{"compound": "InGaZnO4 in a low-density amorphous state at 5.24 g/cm³", "system": "O atom (bonded to 1 In, 1 Ga and 1 Zn; to 1 In, 1 Ga and 2 Zn without the defect; 3.94 Å from the defect) at an O vacancy holding one H (charge -1; as H on metal; the missing O was bonded to 2 In and 1 Ga; nearest metals Ga at 1.8 Å, In at 2.2 Å, In at 2.5 Å, Ga at 3.2 Å and In at 3.5 Å)", "method": "DFT (r2SCAN)", "remark": "not checked against measurements; a learned potential made the glass; metals trap two of the electrons, and in HSE06 such forms are almost never as stable as charge +1; includes a lasting rearrangement of the glass; without the cell's charged background, about 0.2 eV higher per unit of positive charge; with the core hole its sign may differ", "ΔE_B(O 1s, initial state) with respect to the pristine-film O average [eV]": -0.58, "ΔE_B(O 1s, initial state) with respect to the same site in the defect-free cell [eV]": -0.43}
{"compound": "amorphous Ga2O3", "system": "O atom (bonded to 3 Ga; 2.75 Å from the defect) at interstitial H (charge +1; as a hydroxyl; nearest metals Ga at 2.4 Å, Ga at 2.5 Å, Ga at 3.0 Å, Ga at 3.3 Å and Ga at 3.4 Å)", "method": "DFT (r2SCAN)", "remark": "not checked against measurements; a learned potential made the glass; without the cell's charged background, about 0.2 eV higher per unit of positive charge; with the core hole its sign may differ", "ΔE_B(O 1s, initial state) with respect to the pristine-film O average [eV]": 0.00, "ΔE_B(O 1s, initial state) with respect to the same site in the defect-free cell [eV]": 0.13}
{"compound": "amorphous phase of In-Ga-Zn-O with 1:1:2 cation stoichiometry", "system": "O atom (neighbours Ga at 1.88 Å (which has 4 O), Zn at 2.06 Å (4 O), In at 2.15 Å (6 O), In at 2.44 Å (6 O)), quenched structure 5, no defects", "method": "DFT (r2SCAN)", "remark": "not checked against measurements; a learned potential made the glass", "ΔE_B(O 1s, initial state) with respect to the pristine-film O average [eV]": 0.26}
{"compound": "amorphous phase of In-Ga-Zn-O with 3:1:2 cation stoichiometry", "system": "O atom (bonded to 2 In, 1 Ga and 1 Zn; 3.20 Å from the defect) at an O vacancy holding two H (charge 0; as two H on metals; the missing O was bonded to 4 In; nearest metals In at 1.9 Å, In at 2.2 Å, In at 2.4 Å, In at 2.4 Å and Ga at 3.4 Å)", "method": "DFT (r2SCAN)", "remark": "not checked against measurements; a learned potential made the glass; with the core hole its sign may differ", "ΔE_B(O 1s, initial state) with respect to the pristine-film O average [eV]": 0.30, "ΔE_B(O 1s, initial state) with respect to the same site in the defect-free cell [eV]": 0.24}
{"compound": "amorphous phase of In-Ga-Zn-O with 3:1:1 cation stoichiometry", "system": "O atom (bonded to 4 In; 3.57 Å from the defect) at interstitial H (charge +1; as a hydroxyl; nearest metals In at 2.6 Å, In at 2.6 Å, In at 2.8 Å, In at 2.9 Å and In at 3.1 Å)", "method": "DFT (r2SCAN)", "remark": "not checked against measurements; a learned potential made the glass; without the cell's charged background, about 0.2 eV higher per unit of positive charge; with the core hole its sign may differ", "ΔE_B(O 1s, initial state) with respect to the pristine-film O average [eV]": 0.44, "ΔE_B(O 1s, initial state) with respect to the same site in the defect-free cell [eV]": 0.28}
{"compound": "amorphous phase of In-Ga-Zn-O with 2:1:3 cation stoichiometry", "system": "O atom (bonded to 3 In and 1 Ga; 3.97 Å from the defect) at an O vacancy holding one H (charge +1; as H on metal; the missing O was bonded to 2 In and 1 Zn; nearest metals Zn at 1.8 Å, In at 2.0 Å, In at 2.3 Å, In at 3.3 Å and Zn at 3.5 Å)", "method": "DFT (r2SCAN)", "remark": "not checked against measurements; a learned potential made the glass; without the cell's charged background, about 0.2 eV higher per unit of positive charge; with the core hole its sign may differ", "ΔE_B(O 1s, initial state) with respect to the pristine-film O average [eV]": -0.18, "ΔE_B(O 1s, initial state) with respect to the same site in the defect-free cell [eV]": 0.04}
{"compound": "non-crystalline In-Ga oxide of metal composition In:Ga = 1:1", "system": "O atom (bonded to 3 In and 1 Ga; 2.92 Å from the defect) at an O vacancy holding two H (charge 0; as two H on metals; the missing O was bonded to 1 In and 2 Ga; nearest metals Ga at 1.9 Å, Ga at 2.0 Å, In at 2.2 Å, In at 3.2 Å and Ga at 3.2 Å)", "method": "DFT (r2SCAN)", "remark": "not checked against measurements; a learned potential made the glass; with the core hole its sign may differ", "ΔE_B(O 1s, initial state) with respect to the pristine-film O average [eV]": -0.39, "ΔE_B(O 1s, initial state) with respect to the same site in the defect-free cell [eV]": -0.07}
{"compound": "amorphous In-Ga-Zn oxide (In:Ga:Zn = 1:3:6)", "system": "O atom (bonded to 2 Ga and 2 Zn; 2.97 Å from the defect) at an O vacancy holding one H (charge +1; as H on metal; the missing O was bonded to 2 Ga and 1 Zn; nearest metals Ga at 1.8 Å, Zn at 2.3 Å, Ga at 2.3 Å, Zn at 3.1 Å and Ga at 3.1 Å)", "method": "DFT (r2SCAN)", "remark": "not checked against measurements; a learned potential made the glass; without the cell's charged background, about 0.2 eV higher per unit of positive charge; with the core hole its sign may differ", "ΔE_B(O 1s, initial state) with respect to the pristine-film O average [eV]": 1.25, "ΔE_B(O 1s, initial state) with respect to the same site in the defect-free cell [eV]": 0.33}
{"compound": "amorphous phase of In-Ga-Zn-O with 3:2:1 cation stoichiometry", "system": "O atom (bonded to 3 In; 3.53 Å from the defect) at interstitial H (charge +1; as a hydroxyl; nearest metals Ga at 2.4 Å, In at 2.6 Å, In at 2.9 Å, In at 2.9 Å and In at 3.1 Å)", "method": "DFT (r2SCAN)", "remark": "not checked against measurements; a learned potential made the glass; includes a lasting rearrangement of the glass; without the cell's charged background, about 0.2 eV higher per unit of positive charge; with the core hole its sign may differ", "ΔE_B(O 1s, initial state) with respect to the pristine-film O average [eV]": -0.54, "ΔE_B(O 1s, initial state) with respect to the same site in the defect-free cell [eV]": 0.12}
{"compound": "amorphous phase of In-Ga-Zn-O with 1:1:4 cation stoichiometry", "system": "O atom (bonded to 3 In and 1 Zn; 3.26 Å from the defect) at interstitial H (charge -1; as a hydroxyl; nearest metals In at 2.5 Å, Zn at 2.7 Å, Zn at 2.7 Å, Zn at 2.7 Å and Zn at 2.7 Å)", "method": "DFT (r2SCAN)", "remark": "not checked against measurements; a learned potential made the glass; metals trap two of the electrons, and in HSE06 such forms are almost never as stable as charge +1; includes a lasting rearrangement of the glass; without the cell's charged background, about 0.2 eV higher per unit of positive charge; with the core hole its sign may differ", "ΔE_B(O 1s, initial state) with respect to the pristine-film O average [eV]": -0.42, "ΔE_B(O 1s, initial state) with respect to the same site in the defect-free cell [eV]": -0.12}
{"compound": "amorphous phase of In-Ga-Zn-O with 2:1:2 cation stoichiometry", "system": "O atom (bonded to 3 In and 1 Ga; 2.70 Å from the defect) at an O vacancy (charge +2; the missing O was bonded to 3 In and 1 Zn; nearest metals In at 2.1 Å, Zn at 2.1 Å, In at 2.3 Å, In at 2.7 Å and In at 3.3 Å)", "method": "DFT (r2SCAN)", "remark": "not checked against measurements; a learned potential made the glass; without the cell's charged background, about 0.2 eV higher per unit of positive charge; with the core hole its sign may differ", "ΔE_B(O 1s, initial state) with respect to the pristine-film O average [eV]": 0.45, "ΔE_B(O 1s, initial state) with respect to the same site in the defect-free cell [eV]": 0.47}
{"compound": "amorphous phase of In-Ga-Zn-O with 2:3:1 cation stoichiometry", "system": "O atom (bonded to 1 In and 2 Ga; 2.60 Å from the defect) at an O vacancy (charge 0; the missing O was bonded to 1 In and 2 Ga; nearest metals Ga at 1.4 Å, Ga at 1.7 Å, In at 2.3 Å, Ga at 3.5 Å and Zn at 3.6 Å)", "method": "DFT (r2SCAN)", "remark": "not checked against measurements; a learned potential made the glass; with the core hole its sign may differ", "ΔE_B(O 1s, initial state) with respect to the pristine-film O average [eV]": -0.42, "ΔE_B(O 1s, initial state) with respect to the same site in the defect-free cell [eV]": 0.30}
{"compound": "non-crystalline In-Zn oxide of metal composition In:Zn = 2:1", "system": "O atom (bonded to 4 In; 3.49 Å from the defect) at interstitial H (charge -1; as H on metal; nearest metals Zn at 1.6 Å, In at 2.1 Å, In at 3.1 Å, In at 3.6 Å and Zn at 3.6 Å)", "method": "DFT (r2SCAN)", "remark": "not checked against measurements; a learned potential made the glass; usually not the lowest form at this charge; without the cell's charged background, about 0.2 eV higher per unit of positive charge; with the core hole its sign may differ", "ΔE_B(O 1s, initial state) with respect to the pristine-film O average [eV]": -0.17, "ΔE_B(O 1s, initial state) with respect to the same site in the defect-free cell [eV]": -0.15}
{"compound": "amorphous phase of In-Ga-Zn-O with 1:3:2 cation stoichiometry", "system": "O atom (bonded to 1 In and 2 Ga; 2.96 Å from the defect) at an O vacancy holding two H (charge +2; as one H on metal and a hydroxyl; the missing O was bonded to 1 In, 1 Ga and 2 Zn; nearest metals Ga at 1.7 Å, Zn at 2.1 Å, Zn at 2.3 Å, In at 2.8 Å and Ga at 3.5 Å)", "method": "DFT (r2SCAN)", "remark": "not checked against measurements; a learned potential made the glass; without the cell's charged background, about 0.2 eV higher per unit of positive charge; with the core hole its sign may differ", "ΔE_B(O 1s, initial state) with respect to the pristine-film O average [eV]": 0.23, "ΔE_B(O 1s, initial state) with respect to the same site in the defect-free cell [eV]": 0.15}
{"compound": "amorphous phase of In-Ga-Zn-O with 1:2:1 cation stoichiometry", "system": "O atom (neighbours Ga at 1.83 Å (which has 5 O), Ga at 1.88 Å (4 O), In at 2.14 Å (6 O); 2.69 Å from the defect) at interstitial H (charge -1; as H on metal; nearest metals Zn at 1.7 Å, Ga at 1.9 Å, Zn at 2.6 Å, Ga at 2.9 Å and In at 3.0 Å)", "method": "DFT (r2SCAN)", "remark": "not checked against measurements; a learned potential made the glass; usually not the lowest form at this charge; includes a lasting rearrangement of the glass; without the cell's charged background, about 0.2 eV higher per unit of positive charge; with the core hole its sign may differ", "ΔE_B(O 1s, initial state) with respect to the pristine-film O average [eV]": -0.91, "ΔE_B(O 1s, initial state) with respect to the same site in the defect-free cell [eV]": -1.03}
{"compound": "non-crystalline Ga-Zn oxide of metal composition Ga:Zn = 5:1", "system": "O atom (bonded to 3 Ga; 3.68 Å from the defect) at interstitial H (charge -1; as a hydroxyl; nearest metals Ga at 2.4 Å, Ga at 2.6 Å, Ga at 2.6 Å, Ga at 2.8 Å and Zn at 2.8 Å)", "method": "DFT (r2SCAN)", "remark": "not checked against measurements; a learned potential made the glass; it may ionize in a larger cell; metals trap two of the electrons, and in HSE06 such forms are almost never as stable as charge +1; includes a lasting rearrangement of the glass; without the cell's charged background, about 0.2 eV higher per unit of positive charge; with the core hole its sign may differ", "ΔE_B(O 1s, initial state) with respect to the pristine-film O average [eV]": 0.38, "ΔE_B(O 1s, initial state) with respect to the same site in the defect-free cell [eV]": 0.14}
{"compound": "non-crystalline In-Zn oxide of metal composition In:Zn = 1:3", "system": "O atom (bonded to 2 In and 2 Zn; 2.80 Å from the defect) at interstitial H (charge -1; as a hydroxyl; nearest metals Zn at 2.3 Å, Zn at 2.3 Å, Zn at 2.4 Å, Zn at 2.5 Å and Zn at 2.7 Å)", "method": "DFT (r2SCAN)", "remark": "not checked against measurements; a learned potential made the glass; it may ionize in a larger cell; metals trap two of the electrons, and in HSE06 such forms are almost never as stable as charge +1; includes a lasting rearrangement of the glass; without the cell's charged background, about 0.2 eV higher per unit of positive charge; with the core hole its sign may differ", "ΔE_B(O 1s, initial state) with respect to the pristine-film O average [eV]": 0.16, "ΔE_B(O 1s, initial state) with respect to the same site in the defect-free cell [eV]": 0.04}
{"compound": "amorphous phase of In-Ga-Zn-O with 2:1:1 cation stoichiometry", "system": "O atom (bonded to 1 In, 1 Ga and 1 Zn; to 2 In, 1 Ga and 1 Zn without the defect; 2.73 Å from the defect) at an O vacancy holding one H (charge +1; as H on metal; the missing O was bonded to 2 In and 1 Ga; nearest metals In at 2.1 Å, In at 2.4 Å, Zn at 2.6 Å, Ga at 2.7 Å and Zn at 3.1 Å)", "method": "DFT (r2SCAN)", "remark": "not checked against measurements; a learned potential made the glass; without the cell's charged background, about 0.2 eV higher per unit of positive charge; with the core hole its sign may differ", "ΔE_B(O 1s, initial state) with respect to the pristine-film O average [eV]": 0.51, "ΔE_B(O 1s, initial state) with respect to the same site in the defect-free cell [eV]": -0.03}